Computed values

NaAuSb [P63/mmc] / r²SCAN / largest atom-resolved magnetic moment 0.16 μB / net magnetization 0.07 T / abs(P(E_F)) 39 % / energy of the lowest non-ferromagnetic order relative to the ferromagnetic state 10 meV per magnetic atom
hexagonal UPdSb [P6₃mc] / r²SCAN+rVV10 (remark: the magnetic order is undecided) / largest atom-resolved magnetic moment 2.58 μB / net magnetization 0.00 T / abs(P(E_F)) 0.0 % / energy of the lowest non-ferromagnetic order relative to the ferromagnetic state -1 meV per magnetic atom